Simulation summary

With r²SCAN, we obtain for the (100) surface plane of Tb16ZnP15 (space group Im-3m) an E_surf of 0.83 J/m². With r²SCAN, we obtain for a neutral Au vacancy in KBaAu2Sb2 (space group P-3m1) (Au-rich limit) a formation enthalpy of 1.29 eV. With PBEsol, we obtain for the (210) surface plane of In2SbSe (space group P4/mmm) a workfunction of 4.37 eV. With RPBE, we obtain for the (310) surface plane of BaNi2Cu3 (space group Cmcm) (treated as non-magnetic) an E_surf of 0.80 J/m².